Relaxed structures from a DFT study of these cases:
- a Si dangling bond (backed by three O) with Al in place of the Si near the interface of SiO2 on the polar faces of 4H-SiC
- a Si dangling bond (backed by three O) near the interface of SiO2 on the polar faces of 4H-SiC

They can include metastable forms and reference structures, such as a clean host or a free molecule. Learned potentials proposed many of the starting structures, and made any amorphous part.

A periodic cell (AlC91H7O63Si119), relaxed in r2SCAN:
281
Lattice="11.0972 0 0 -0.4268 11.089 0 -0.8096 0.6209 25.9901" pbc="T T T"
C 4.068 4.628 0.501
C 4.936 1.625 0.638
C 3.173 7.618 0.623
C 7.962 1.035 0.73
C 0.975 5.294 0.722
C 6.161 6.858 0.698
C 8.278 9.022 0.697
C 2.32 10.553 0.75
C 10.854 0.105 0.756
C 1.889 2.375 0.751
C 10.016 3.044 0.777
C 7.035 3.883 0.774
C 9.186 6.06 0.806
C 0.185 8.282 0.796
C 5.306 9.809 0.775
Si 3.63 2.891 1.225
Si 2.757 5.845 1.164
Si 6.597 2.168 1.343
Si 5.742 5.124 1.292
Si 7.856 7.316 1.346
Si 4.88 8.079 1.328
Si 1.897 8.811 1.336
Si 7.034 10.315 1.264
Si 1.462 0.654 1.371
Si 0.608 3.571 1.376
Si 8.739 4.311 1.383
Si -0.223 6.578 1.428
Si 9.985 9.493 1.371
Si 4.036 11.035 1.354
Si 9.635 1.358 1.488
C 2.75 5.837 3.12
C 6.593 2.145 3.23
C 3.62 2.892 3.155
C 5.728 5.106 3.191
C 7.875 7.313 3.229
C 4.877 8.066 3.212
C 1.904 8.799 3.225
C 7.033 10.306 3.185
C 4.034 11.03 3.234
C 1.468 0.662 3.252
C 9.601 1.382 3.323
C 0.618 3.603 3.255
C 8.735 4.35 3.256
C -0.223 6.566 3.282
C 9.999 9.515 3.253
Si 5.308 3.381 3.837
Si 2.34 4.119 3.815
Si 7.437 5.589 3.85
Si 4.447 6.335 3.819
Si 1.496 7.066 3.846
Si 6.59 8.565 3.832
Si 6.169 0.423 3.856
Si 3.183 1.173 3.85
Si 0.209 1.889 3.914
Si 8.297 2.627 3.884
Si 10.444 4.838 3.886
Si 9.581 7.799 3.883
Si 3.605 9.301 3.86
Si 0.618 10.021 3.874
Si 8.724 10.745 3.893
C 6.165 0.413 5.749
C 5.308 3.376 5.739
C 2.339 4.121 5.729
C 7.438 5.591 5.742
C 4.449 6.339 5.724
C 1.489 7.069 5.743
C 6.586 8.561 5.732
C 3.18 1.168 5.754
C 0.196 1.893 5.789
C 8.293 2.627 5.766
C 10.439 4.845 5.765
C 9.58 7.803 5.766
C 3.603 9.299 5.755
C 0.617 10.025 5.77
C 8.72 10.751 5.774
Si 1.477 0.664 6.4
Si 9.574 1.392 6.384
Si 6.581 2.134 6.375
Si 3.608 2.888 6.383
Si 0.635 3.624 6.378
Si 8.723 4.357 6.371
Si 5.725 5.107 6.358
Si 2.757 5.84 6.379
Si -0.221 6.574 6.369
Si 7.86 7.323 6.361
Si 4.88 8.063 6.369
Si 1.903 8.794 6.387
Si 10.006 9.528 6.396
Si 7.01 10.274 6.393
Si 4.032 11.022 6.387
C 8.723 4.356 8.249
C 5.719 5.11 8.242
C -0.221 6.581 8.246
C 7.854 7.331 8.237
C 1.472 0.668 8.291
C 9.57 1.391 8.258
C 6.574 2.126 8.259
C 3.605 2.884 8.283
C 0.636 3.626 8.257
C 2.751 5.84 8.278
C 4.879 8.063 8.265
C 1.899 8.796 8.279
C 10.004 9.534 8.281
C 7.007 10.278 8.286
C 4.027 11.019 8.285
Si 6.984 3.857 8.84
Si 9.154 6.113 8.83
Si 7.866 0.917 8.917
Si 4.874 1.651 8.94
Si 1.9 2.4 8.925
Si 10.031 3.106 8.854
Si 4.025 4.607 8.918
Si 1.043 5.345 8.911
Si 6.156 6.831 8.89
Si 3.18 7.565 8.917
Si 0.189 8.3 8.903
Si 8.288 9.045 8.905
Si 5.3 9.784 8.923
Si 2.324 10.522 8.918
Si -0.672 11.265 8.91
C 10.039 3.097 10.717
C 6.973 3.85 10.691
C 9.149 6.12 10.68
C 7.866 0.923 10.828
C 1.893 2.409 10.831
C 4.025 4.609 10.825
C 1.037 5.343 10.821
C 6.154 6.831 10.788
C 3.18 7.568 10.824
C 0.182 8.296 10.795
C 8.284 9.045 10.801
C 5.298 9.786 10.828
C 2.316 10.525 10.809
C -0.68 11.274 10.803
C 4.868 1.65 10.87
Si 8.719 4.356 11.112
Si 1.459 0.676 11.417
Si 5.758 5.094 11.396
Si -0.271 6.562 11.405
Si 7.869 7.3 11.398
Si 1.885 8.799 11.426
Si 10.001 9.543 11.404
Si 7.009 10.28 11.446
Si 9.574 1.427 11.457
Si 6.593 2.165 11.456
Si 3.586 2.9 11.502
Si 0.593 3.623 11.465
Si 2.749 5.842 11.456
Si 4.889 8.063 11.468
Si 4.011 11 11.489
C 8.723 4.341 12.838
C 1.46 0.678 13.276
C 5.796 5.083 13.277
C -0.302 6.535 13.309
C 7.884 7.272 13.298
C 1.862 8.797 13.302
C 10.001 9.559 13.275
C 7.008 10.281 13.335
C 9.568 1.455 13.435
C 6.602 2.18 13.39
C 0.552 3.628 13.426
C 2.761 5.857 13.357
C 4.904 8.059 13.409
C 4.007 10.983 13.419
C 3.562 2.918 13.456
Si 7.617 5.439 13.813
Si 8.338 2.88 13.891
Si 10.181 4.794 13.864
Si 4.526 6.303 13.918
Si 1.406 7.071 13.904
Si 9.58 7.816 13.861
Si 0.603 10.046 13.898
Si 8.715 10.781 13.937
Si 6.16 0.432 13.974
Si 3.145 1.15 13.974
Si 0.208 1.875 14.002
Si 5.318 3.414 13.966
Si 6.646 8.529 13.977
Si 3.54 9.215 14.044
Si 2.24 4.195 14.059
C 8.706 4.405 15.161
H 1.252 7.135 15.352
O 4.713 6.178 15.543
O 9.524 7.954 15.494
O 0.653 10.215 15.546
O 6.092 0.443 15.595
O 2.93 1.037 15.608
O 5.422 3.622 15.592
O 6.978 8.579 15.612
O 8.725 10.536 15.574
O 0.394 1.657 15.669
O 2.024 4.464 15.686
O 3.304 8.935 15.66
Si 8.478 9.023 16.143
Si 1.506 0.549 16.238
H 8.679 4.46 16.247
Si 5.172 4.947 16.511
H 10.371 2.034 17.032
Si 2.411 5.122 17.132
O 2.39 6.743 17.123
Si 3.055 8.228 17.117
Si 6.217 0.739 17.162
O 7.448 1.789 17.363
O 3.908 4.632 17.473
O 6.382 5.321 17.462
O 4.877 1.44 17.74
O 8.772 9.003 17.71
O 4.524 8.155 17.777
O 1.188 11.503 17.842
O 10.058 2.079 17.949
O 6.064 10.397 17.882
O 2.077 9.108 18.067
O 1.513 4.53 18.349
Si 8.556 2.266 18.43
Si 5.567 9.035 18.625
O 8.318 3.901 18.753
O 9.09 6.575 18.782
Al 6.519 4.642 19.033
Si 8.401 8.05 18.958
O 6.79 8.053 18.997
Si 1.47 10.321 18.95
Si 4.572 2.172 19.166
O 3.006 2.542 19.299
O 5.481 3.422 19.478
Si 1.921 3.662 19.673
Si 8.782 5.27 19.698
O 0.049 10.027 19.659
O 8.261 1.426 19.775
O 4.839 9.478 19.987
O 2.5 10.631 20.185
O 4.994 1.078 20.272
O 0.6 2.919 20.265
O 7.324 5.496 20.315
O 8.975 8.703 20.308
O 9.999 4.869 20.631
Si 4.061 10.701 20.676
O 2.463 4.641 20.881
Si -1 9.726 20.851
Si 8.702 1.184 21.31
Si -0.428 3.564 21.341
O 9.327 11.044 21.393
O 9.511 2.531 21.744
O 1.069 6.681 21.757
O -0.22 9.005 22.072
O 7.359 0.936 22.198
Si 1.697 5.242 22.183
O 4.542 10.625 22.226
O 0.479 4.19 22.546
Si 0.208 7.619 22.757
Si 5.63 11.512 23.056
O 9.974 6.776 23.189
O 2.573 5.534 23.508
O 5.216 1.558 23.809
O 8.84 4.452 24.093
O 1.147 7.905 24.05
O 4.117 3.694 24.221
O 9.761 2.02 24.31
O 5.109 5.98 24.321
O 3.942 8.167 24.267
O 6.682 8.247 24.277
O 2.391 10.105 24.328
O 8.721 10.362 24.331
O 6.179 10.661 24.303
O 0.005 11.234 24.325
O 2.626 1.575 24.36
Si 9.594 5.869 24.468
Si 3.704 5.173 24.611
Si 4.081 2.195 24.741
Si 5.331 7.508 24.82
Si 2.448 8.55 24.764
Si 7.323 9.667 24.834
Si 1.505 11.311 24.898
Si 9.638 11.617 24.883
Si 8.798 3.115 25.04
O 7.441 2.14 25.32
O -0.089 5.661 25.281
O 8.553 6.759 25.346
H 0.997 3.008 25.645
H 6.257 4.492 25.669
H -0.645 8.857 25.69
H 4.464 10.44 25.672

A periodic cell (AlC91H7O63Si119, charge -1, net moment 1 μB), relaxed in r2SCAN:
281
Lattice="11.0972 0 0 -0.4268 11.089 0 -0.8096 0.6209 25.9901" pbc="T T T"
C 4.072 4.632 0.497
C 4.942 1.629 0.633
C 3.178 7.625 0.623
C 7.967 1.044 0.734
C 1.897 2.381 0.749
C 0.982 5.298 0.725
C 6.168 6.861 0.697
C 8.284 9.028 0.697
C 10.859 0.108 0.754
C 10.02 3.052 0.773
C 7.038 3.889 0.774
C 9.19 6.064 0.806
C 0.19 8.287 0.797
C 5.311 9.813 0.776
C 2.324 10.56 0.751
Si 3.638 2.895 1.226
Si 2.768 5.851 1.169
Si 6.598 2.176 1.347
Si 5.743 5.128 1.297
Si 7.861 7.321 1.349
Si 4.886 8.082 1.333
Si 1.901 8.817 1.337
Si 7.04 10.32 1.272
Si 1.464 0.663 1.376
Si 0.613 3.571 1.38
Si 8.743 4.315 1.381
Si -0.219 6.583 1.431
Si 9.989 9.498 1.375
Si 4.041 11.042 1.355
Si 9.645 1.364 1.491
C 2.756 5.837 3.121
C 6.594 2.146 3.23
C 3.622 2.893 3.158
C 5.731 5.108 3.194
C 7.879 7.314 3.231
C 4.88 8.07 3.214
C 1.908 8.799 3.225
C 7.037 10.305 3.188
C 4.038 11.034 3.234
C 1.472 0.662 3.255
C 9.603 1.385 3.325
C 0.621 3.605 3.256
C 8.739 4.351 3.255
C -0.22 6.57 3.282
C 10.003 9.519 3.256
Si 5.311 3.381 3.834
Si 2.34 4.12 3.817
Si 4.45 6.337 3.816
Si 1.499 7.063 3.847
Si 6.592 8.566 3.831
Si 6.175 0.422 3.856
Si 3.186 1.172 3.852
Si 0.212 1.89 3.908
Si 8.298 2.624 3.886
Si 10.449 4.839 3.885
Si 7.44 5.588 3.851
Si 9.584 7.8 3.882
Si 3.609 9.303 3.861
Si 0.623 10.021 3.875
Si 8.725 10.749 3.892
C 5.309 3.369 5.74
C 2.341 4.113 5.731
C 7.44 5.585 5.744
C 4.45 6.331 5.725
C 1.49 7.063 5.744
C 6.588 8.553 5.734
C 6.166 0.406 5.751
C 3.181 1.16 5.757
C 0.198 1.886 5.789
C 8.294 2.622 5.768
C 10.439 4.839 5.766
C 9.581 7.797 5.768
C 3.604 9.292 5.756
C 0.619 10.018 5.772
C 8.721 10.744 5.776
Si 1.479 0.658 6.4
Si 9.575 1.386 6.384
Si 6.583 2.128 6.376
Si 3.609 2.881 6.383
Si 0.637 3.618 6.378
Si 8.724 4.351 6.37
Si 5.727 5.1 6.358
Si 2.758 5.833 6.378
Si -0.219 6.568 6.37
Si 7.861 7.317 6.361
Si 4.881 8.057 6.368
Si 1.905 8.788 6.387
Si 10.007 9.522 6.396
Si 7.011 10.268 6.393
Si 4.033 11.014 6.387
C 5.723 5.108 8.245
C -0.218 6.579 8.249
C 7.858 7.328 8.241
C 1.475 0.666 8.293
C 9.572 1.389 8.261
C 6.576 2.124 8.263
C 3.608 2.882 8.287
C 0.639 3.624 8.259
C 8.726 4.354 8.252
C 2.754 5.838 8.281
C 4.882 8.061 8.268
C 1.903 8.793 8.282
C 10.006 9.533 8.284
C 7.01 10.275 8.288
C 4.03 11.018 8.289
Si 6.988 3.856 8.841
Si 9.157 6.111 8.833
Si 7.869 0.915 8.916
Si 4.877 1.649 8.941
Si 1.904 2.398 8.924
Si 10.034 3.105 8.855
Si 4.029 4.606 8.918
Si 1.046 5.343 8.909
Si 6.159 6.829 8.89
Si 3.184 7.563 8.917
Si 0.193 8.299 8.904
Si 8.292 9.043 8.906
Si 5.304 9.782 8.922
Si 2.327 10.521 8.918
Si -0.669 11.263 8.91
C 10.043 3.099 10.721
C 6.979 3.852 10.696
C 9.153 6.12 10.686
C 7.871 0.925 10.832
C 1.899 2.41 10.833
C 4.03 4.61 10.827
C 1.042 5.343 10.823
C 6.159 6.832 10.792
C 3.185 7.569 10.827
C 0.187 8.297 10.797
C 8.289 9.047 10.803
C 5.302 9.787 10.831
C 2.321 10.526 10.813
C -0.675 11.274 10.805
C 4.873 1.65 10.872
Si 8.724 4.357 11.118
Si 1.463 0.677 11.417
Si 5.762 5.093 11.398
Si -0.267 6.563 11.405
Si 7.874 7.301 11.399
Si 1.889 8.8 11.426
Si 10.006 9.543 11.404
Si 7.014 10.281 11.446
Si 9.582 1.428 11.457
Si 6.596 2.168 11.457
Si 3.592 2.901 11.5
Si 0.596 3.622 11.466
Si 2.753 5.842 11.455
Si 4.894 8.062 11.467
Si 4.015 11 11.487
C 8.726 4.339 12.846
C 1.465 0.674 13.279
C 5.8 5.08 13.281
C -0.298 6.534 13.31
C 7.888 7.271 13.302
C 1.866 8.794 13.305
C 10.005 9.558 13.278
C 7.012 10.279 13.338
C 9.573 1.454 13.438
C 6.605 2.179 13.394
C 0.556 3.627 13.429
C 2.764 5.854 13.359
C 4.907 8.057 13.412
C 4.011 10.981 13.421
C 3.565 2.915 13.459
Si 7.62 5.438 13.82
Si 8.342 2.875 13.899
Si 10.186 4.793 13.87
Si 4.529 6.301 13.917
Si 1.408 7.068 13.904
Si 9.584 7.815 13.859
Si 0.606 10.043 13.898
Si 8.719 10.782 13.937
Si 6.165 0.43 13.973
Si 3.149 1.148 13.974
Si 0.212 1.874 13.998
Si 5.322 3.412 13.964
Si 6.65 8.527 13.976
Si 3.544 9.213 14.042
Si 2.243 4.192 14.058
C 8.711 4.402 15.169
H 1.256 7.131 15.353
O 4.71 6.176 15.546
O 9.528 7.952 15.495
O 0.657 10.211 15.549
O 6.093 0.439 15.597
O 2.934 1.034 15.61
O 5.423 3.619 15.595
O 6.981 8.579 15.615
O 8.729 10.534 15.577
O 0.397 1.654 15.67
O 2.035 4.458 15.69
O 3.308 8.935 15.663
Si 8.482 9.021 16.14
Si 1.509 0.547 16.235
H 8.686 4.457 16.255
Si 5.175 4.945 16.509
H 10.373 2.03 17.023
Si 2.418 5.119 17.132
O 2.394 6.741 17.131
Si 3.059 8.226 17.115
Si 6.217 0.739 17.16
O 7.448 1.788 17.367
O 3.915 4.633 17.48
O 6.384 5.32 17.463
O 4.878 1.444 17.738
O 8.774 9.001 17.709
O 4.528 8.151 17.778
O 1.192 11.501 17.841
O 10.06 2.088 17.94
O 6.061 10.399 17.889
O 2.084 9.106 18.07
O 1.518 4.528 18.35
Si 8.559 2.265 18.428
Si 5.567 9.034 18.627
O 8.318 3.9 18.757
O 9.09 6.574 18.784
Si 1.474 10.32 18.949
Al 6.52 4.639 19.032
O 6.793 8.056 19
Si 8.403 8.05 18.957
Si 4.574 2.171 19.166
O 3.009 2.541 19.303
O 5.484 3.419 19.483
Si 1.925 3.663 19.675
Si 8.782 5.269 19.701
O 0.053 10.026 19.657
O 8.27 1.423 19.773
O 4.836 9.472 19.988
O 2.503 10.632 20.186
O 5 1.072 20.266
O 0.602 2.92 20.265
O 7.324 5.495 20.315
O 8.979 8.703 20.307
O 10 4.868 20.63
Si 4.064 10.699 20.678
O 2.468 4.642 20.88
Si -0.994 9.724 20.852
Si 8.705 1.183 21.311
Si -0.425 3.565 21.344
O 9.332 11.043 21.389
O 9.513 2.531 21.739
O 1.072 6.68 21.755
O -0.212 9.003 22.068
O 7.359 0.936 22.191
Si 1.703 5.244 22.186
O 4.548 10.625 22.225
O 0.485 4.189 22.544
Si 0.216 7.619 22.762
Si 5.632 11.516 23.06
O 9.981 6.778 23.189
O 2.58 5.536 23.506
O 5.214 1.565 23.798
O 1.159 7.908 24.045
O 8.854 4.455 24.084
O 4.123 3.698 24.212
O 9.758 2.022 24.306
O 5.11 5.989 24.313
O 3.948 8.178 24.267
O 6.684 8.256 24.271
O 2.391 10.112 24.322
O 8.723 10.368 24.324
O 6.185 10.667 24.302
O 0.009 11.242 24.323
O 2.629 1.581 24.353
Si 9.6 5.873 24.472
Si 3.711 5.176 24.617
Si 4.083 2.202 24.743
Si 5.335 7.514 24.824
Si 2.454 8.56 24.771
Si 7.328 9.672 24.839
Si 1.508 11.318 24.903
Si 9.642 11.621 24.888
Si 8.8 3.121 25.043
O 7.44 2.153 25.317
O -0.082 5.671 25.28
O 8.555 6.764 25.342
H 1.005 3.015 25.644
H 6.262 4.497 25.67
H -0.642 8.861 25.692
H 4.469 10.445 25.674

A periodic cell (AlC91H7O63Si119), relaxed in HSE06:
281
Lattice="11.0972 0 0 -0.4268 11.089 0 -0.8096 0.6209 25.9901" pbc="T T T"
C 4.07 4.63 0.515
C 3.174 7.62 0.639
C 7.97 1.044 0.744
C 4.944 1.627 0.655
C 0.977 5.296 0.734
C 6.162 6.861 0.716
C 8.279 9.03 0.714
C 10.858 0.11 0.78
C 1.895 2.377 0.771
C 10.021 3.047 0.802
C 7.039 3.887 0.792
C 9.191 6.064 0.813
C 0.188 8.286 0.816
C 5.312 9.813 0.79
C 2.325 10.556 0.771
Si 3.636 2.892 1.241
Si 2.759 5.846 1.181
Si 5.744 5.127 1.307
Si 4.882 8.082 1.342
Si 7.04 10.324 1.282
Si 1.467 0.658 1.392
Si 6.603 2.172 1.363
Si 0.614 3.574 1.397
Si 8.743 4.316 1.401
Si -0.219 6.58 1.446
Si 7.86 7.319 1.358
Si 1.901 8.814 1.354
Si 9.987 9.496 1.389
Si 4.041 11.039 1.371
Si 9.639 1.361 1.51
C 2.755 5.839 3.131
C 6.597 2.148 3.246
C 3.625 2.894 3.167
C 5.731 5.109 3.204
C 7.88 7.316 3.239
C 4.88 8.07 3.224
C 1.909 8.802 3.239
C 7.037 10.31 3.199
C 4.039 11.033 3.248
C 1.473 0.664 3.269
C 9.605 1.385 3.342
C 0.623 3.605 3.272
C 8.739 4.354 3.271
C -0.218 6.568 3.297
C 10.003 9.518 3.268
Si 5.312 3.384 3.849
Si 2.345 4.122 3.826
Si 4.451 6.338 3.828
Si 6.594 8.569 3.84
Si 6.174 0.426 3.868
Si 3.189 1.176 3.862
Si 0.214 1.892 3.928
Si 8.301 2.63 3.896
Si 10.448 4.84 3.898
Si 7.441 5.592 3.859
Si 1.501 7.068 3.856
Si 9.584 7.801 3.894
Si 3.609 9.304 3.871
Si 0.622 10.023 3.886
Si 8.728 10.747 3.905
C 5.313 3.378 5.746
C 2.345 4.123 5.735
C 7.442 5.593 5.748
C 4.453 6.341 5.73
C 1.494 7.071 5.749
C 6.59 8.563 5.737
C 6.17 0.414 5.757
C 3.184 1.17 5.762
C 0.201 1.894 5.799
C 8.297 2.629 5.774
C 10.443 4.847 5.773
C 9.585 7.805 5.773
C 3.607 9.302 5.762
C 0.622 10.027 5.778
C 8.724 10.752 5.783
Si 1.482 0.666 6.406
Si 9.578 1.393 6.388
Si 6.585 2.135 6.379
Si 3.613 2.89 6.388
Si 0.641 3.626 6.382
Si 8.727 4.359 6.374
Si 5.729 5.109 6.361
Si 2.762 5.841 6.383
Si -0.216 6.576 6.372
Si 7.864 7.326 6.363
Si 4.884 8.065 6.372
Si 1.907 8.796 6.391
Si 10.01 9.529 6.401
Si 7.014 10.275 6.398
Si 4.036 11.024 6.392
C 8.728 4.357 8.25
C 5.723 5.112 8.241
C -0.215 6.582 8.245
C 7.858 7.333 8.236
C 1.477 0.669 8.293
C 9.574 1.39 8.258
C 6.577 2.126 8.259
C 3.61 2.884 8.284
C 0.642 3.627 8.257
C 2.756 5.841 8.279
C 4.883 8.064 8.264
C 1.904 8.797 8.28
C 10.008 9.535 8.283
C 7.011 10.28 8.287
C 4.031 11.021 8.286
Si 10.037 3.106 8.849
Si 6.988 3.858 8.834
Si 9.159 6.115 8.824
Si 7.87 0.918 8.915
Si 4.879 1.651 8.94
Si 1.906 2.401 8.924
Si 4.03 4.608 8.915
Si 1.048 5.345 8.909
Si 6.16 6.832 8.887
Si 3.185 7.566 8.915
Si 0.195 8.3 8.901
Si 8.293 9.046 8.903
Si 5.304 9.785 8.921
Si 2.329 10.523 8.917
Si -0.667 11.266 8.908
C 10.047 3.094 10.708
C 6.976 3.849 10.681
C 9.155 6.122 10.67
C 7.871 0.924 10.822
C 1.899 2.409 10.826
C 4.031 4.609 10.818
C 1.043 5.342 10.814
C 6.159 6.832 10.78
C 3.186 7.568 10.818
C 0.187 8.295 10.789
C 8.288 9.046 10.795
C 5.302 9.787 10.823
C 2.322 10.525 10.805
C -0.675 11.274 10.797
C 4.872 1.65 10.866
Si 8.725 4.355 11.089
Si 1.464 0.676 11.407
Si 6.598 2.166 11.447
Si 5.764 5.094 11.383
Si 2.754 5.841 11.446
Si -0.266 6.561 11.394
Si 7.874 7.299 11.385
Si 1.89 8.799 11.417
Si 10.006 9.542 11.392
Si 7.013 10.281 11.437
Si 9.579 1.427 11.45
Si 3.591 2.9 11.495
Si 0.597 3.622 11.458
Si 4.894 8.063 11.459
Si 4.016 11 11.484
C 8.729 4.339 12.812
C 1.464 0.677 13.264
C 5.805 5.083 13.26
C 2.768 5.856 13.342
C -0.296 6.531 13.292
C 7.89 7.268 13.28
C 1.868 8.795 13.29
C 10.006 9.557 13.26
C 7.012 10.281 13.324
C 9.571 1.454 13.422
C 6.608 2.181 13.376
C 3.566 2.918 13.445
C 0.555 3.627 13.415
C 4.909 8.059 13.395
C 4.012 10.983 13.412
Si 10.183 4.792 13.841
Si 7.624 5.436 13.788
Si 9.585 7.813 13.84
Si 8.343 2.882 13.867
Si 5.325 3.416 13.948
Si 4.533 6.301 13.9
Si 1.411 7.068 13.887
Si 0.608 10.045 13.881
Si 8.721 10.777 13.922
Si 6.167 0.434 13.965
Si 3.147 1.15 13.962
Si 0.21 1.873 13.989
Si 2.243 4.196 14.045
Si 6.655 8.527 13.957
Si 3.545 9.213 14.032
C 8.709 4.406 15.126
H 1.258 7.128 15.335
O 4.725 6.176 15.522
O 9.532 7.945 15.471
O 0.656 10.213 15.525
O 6.106 0.458 15.585
O 2.924 1.037 15.592
O 5.433 3.627 15.57
O 6.989 8.571 15.587
O 3.309 8.932 15.646
O 8.733 10.521 15.555
O 0.391 1.647 15.653
O 2.024 4.471 15.668
Si 8.486 9.009 16.119
Si 1.504 0.543 16.219
H 8.684 4.461 16.21
Si 5.177 4.946 16.489
H 10.361 2.027 17.018
Si 2.417 5.129 17.111
O 2.399 6.748 17.099
Si 3.057 8.232 17.104
Si 6.219 0.745 17.154
O 7.456 1.78 17.371
O 3.911 4.633 17.444
O 6.378 5.313 17.45
O 4.885 1.457 17.729
O 8.773 8.977 17.684
O 4.517 8.171 17.778
O 1.184 11.486 17.822
O 10.055 2.127 17.93
O 6.05 10.402 17.872
O 2.069 9.1 18.052
O 1.527 4.551 18.338
Si 8.558 2.275 18.431
Si 5.566 9.044 18.623
O 8.299 3.902 18.761
O 9.078 6.564 18.79
Si 8.399 8.044 18.944
Si 1.471 10.313 18.936
Al 6.501 4.646 19.025
O 6.79 8.065 18.987
Si 4.564 2.182 19.153
O 2.999 2.552 19.282
O 5.462 3.433 19.477
Si 1.926 3.68 19.659
Si 8.76 5.265 19.707
O 0.06 10.025 19.662
O 8.287 1.433 19.777
O 4.853 9.488 19.99
O 0.598 2.948 20.243
O 2.509 10.622 20.163
O 4.982 1.085 20.255
O 7.3 5.499 20.309
O 8.982 8.702 20.284
O 9.964 4.856 20.651
Si 4.064 10.709 20.666
Si -0.995 9.713 20.844
O 2.472 4.647 20.872
Si 8.716 1.177 21.31
Si -0.423 3.563 21.337
O 9.324 11.023 21.388
O 9.545 2.505 21.753
O 1.078 6.672 21.77
O -0.226 8.981 22.064
O 7.366 0.941 22.191
Si 1.71 5.234 22.181
O 4.545 10.648 22.215
O 0.494 4.182 22.533
Si 0.216 7.61 22.766
Si 5.638 11.52 23.051
O 9.99 6.767 23.216
O 2.585 5.512 23.51
O 5.228 1.559 23.82
O 8.846 4.453 24.127
O 1.159 7.908 24.051
O 4.138 3.694 24.246
O 9.756 2.022 24.338
O 5.107 5.988 24.339
O 3.944 8.175 24.29
O 6.684 8.251 24.307
O 6.19 10.662 24.291
O 2.641 1.575 24.381
O 2.386 10.108 24.35
O 8.728 10.367 24.363
O 0.01 11.251 24.352
Si 9.602 5.868 24.494
Si 3.71 5.171 24.624
Si 4.096 2.195 24.757
Si 5.33 7.513 24.841
Si 2.449 8.555 24.78
Si 7.324 9.676 24.85
Si 1.51 11.318 24.92
Si 9.642 11.623 24.91
Si 8.802 3.116 25.071
O -0.088 5.665 25.313
O 7.447 2.145 25.358
O 8.563 6.757 25.371
H 1.002 3.006 25.667
H 6.26 4.496 25.689
H -0.642 8.862 25.712
H 4.473 10.445 25.688
